tetragonal ZrTaV₂Ge₂ (P4mm) by r²SCAN => permittivity at 633 nm (ε1) 2.8, permittivity at 633 nm (ε2) 24
tetragonal SrAgSi₃ (I4mm) by r²SCAN => permittivity at 633 nm (ε1) 2.6, permittivity at 633 nm (ε2) 19
rhombohedral CaRh₄Ga₂Si (R3̄m) by r²SCAN => permittivity at 633 nm (ε1) 1.1, permittivity at 633 nm (ε2) 18
tetragonal Ca₂PdCu₃Ge₄ (P4̄m2) by r²SCAN => permittivity at 633 nm (ε1) -12, permittivity at 633 nm (ε2) 9.8
YRuIrSi2 (I-4m2) by r²SCAN => permittivity at 633 nm (ε1) 5.2, permittivity at 633 nm (ε2) 15
NiPdGa (P4/nmm) by r²SCAN => permittivity at 633 nm (ε1) -2.7, permittivity at 633 nm (ε2) 18
cubic Sc₂AuZn (Fm3̄m) by r²SCAN => permittivity at 633 nm (ε1) 1.3, permittivity at 633 nm (ε2) 9.9
orthorhombic Ba₃AgGa₂ (Cmmm) by r²SCAN => permittivity at 633 nm (ε1) -7.6, permittivity at 633 nm (ε2) 11
rhombohedral Ba₂CaPt₉ (R3̄m) by r²SCAN => permittivity at 633 nm (ε1) -5.7, permittivity at 633 nm (ε2) 22
Ca2Pd2Au15 (R-3m) by r²SCAN => permittivity at 633 nm (ε1) -8.9, permittivity at 633 nm (ε2) 14
monoclinic Sr₂Ga₂Si (C2/m) by r²SCAN => permittivity at 633 nm (ε1) 5.5, permittivity at 633 nm (ε2) 16
A15 V₃Au (Pm3̄n) by r²SCAN => permittivity at 633 nm (ε1) 0.06, permittivity at 633 nm (ε2) 32
tetragonal ZrNi₅Sb (P4/mmm) by r²SCAN => permittivity at 633 nm (ε1) -14, permittivity at 633 nm (ε2) 43
Ba2Ni2Ge (R-3m) by r²SCAN+rVV10 => permittivity at 633 nm (ε1) -0.26, permittivity at 633 nm (ε2) 10
Pd4Cu2Zn3 (P-3m1) by r²SCAN => permittivity at 633 nm (ε1) -12, permittivity at 633 nm (ε2) 15
tetragonal Y₅Sc₄In₄ (I4/m) by r²SCAN => permittivity at 633 nm (ε1) -5.3, permittivity at 633 nm (ε2) 15
hexagonal La₂Rh₁₂Si₇ (P6̄) by r²SCAN => permittivity at 633 nm (ε1) -0.67, permittivity at 633 nm (ε2) 23
tetragonal LaRhBi₂ (I4/mmm) by r²SCAN+rVV10 => permittivity at 633 nm (ε1) -2.9, permittivity at 633 nm (ε2) 13
FrRb2As (Cmcm) by r²SCAN+rVV10 => permittivity at 633 nm (ε1) 4.5, permittivity at 633 nm (ε2) 6.2
tetragonal Cu₃GaSe₄ (I4̄2m) by r²SCAN => permittivity at 633 nm (ε1) 0.49, permittivity at 633 nm (ε2) 0.72
MgRh4Sn2 (R-3m) by r²SCAN => permittivity at 633 nm (ε1) -5.1, permittivity at 633 nm (ε2) 16
LaMnNi4 (Cmmm) by r²SCAN => permittivity at 633 nm (ε1) -3.9, permittivity at 633 nm (ε2) 21
hexagonal Zr₄GaAlC₂ (P6̄m2) by r²SCAN => permittivity at 633 nm (ε1) 2.2, permittivity at 633 nm (ε2) 16
orthorhombic MgPd₂Ga (Cmcm) by r²SCAN => permittivity at 633 nm (ε1) -8.0, permittivity at 633 nm (ε2) 4.7
trigonal YMgNi₂Ge₂ (P3̄m1) by r²SCAN => permittivity at 633 nm (ε1) -1.5, permittivity at 633 nm (ε2) 11
orthorhombic Y₂Pt₅Zn₅ (Pmmm) by r²SCAN => permittivity at 633 nm (ε1) -8.5, permittivity at 633 nm (ε2) 11
Sc5RuAu4 (P4/mmm) by r²SCAN => permittivity at 633 nm (ε1) -1.4, permittivity at 633 nm (ε2) 8.9
monoclinic NiAuGa (C2/m) by r²SCAN => permittivity at 633 nm (ε1) -10, permittivity at 633 nm (ε2) 18
orthorhombic CoGaAl (Pnma) by r²SCAN => permittivity at 633 nm (ε1) 1.2, permittivity at 633 nm (ε2) 13
BaHgSn (P63/mmc) by r²SCAN => permittivity at 633 nm (ε1) -6.9, permittivity at 633 nm (ε2) 16
La3As2Te (Immm) by r²SCAN+rVV10 => permittivity at 633 nm (ε1) 11, permittivity at 633 nm (ε2) 4.6
orthorhombic CaPdSb₂ (Cmcm) by r²SCAN+rVV10 => permittivity at 633 nm (ε1) -0.95, permittivity at 633 nm (ε2) 12